Computed values

DFT-r2SCAN predicts that diffusion of Al along the (10-12)[1-210] symmetric tilt GB in hcp Ru (remark: this method missed its lab check) has a migration barrier of the pair of substitutional Al and a vacancy on Ru sites (along [1-210]) of 2.21 eV, a migration barrier of the pair of substitutional Al and a vacancy on Ru sites (along [10-1-1]) of 2.62 eV and a migration barrier of the Al interstitial or interstitialcy (along [1-210]) of 0.59 eV.